{"compound": "amorphous InGaZnO4", "system": "Ga atom (with a share of the trapped electrons; neighbours O at 1.85, 1.88 and 1.89 Å; nearest metal Zn at 2.48 Å; 1.71 Å from the defect) at an O vacancy (charge 0; the missing O was bonded to 1 Ga and 2 Zn; nearest metals Zn at 1.6 Å, Ga at 1.7 Å, Zn at 1.8 Å, Zn at 2.7 Å and Zn at 3.3 Å)", "method": "r²SCAN", "remark": "a learned potential made the glass", "change in s-orbital occupation in the atomic sphere relative to the same atom in the defect-free structure": 0.07}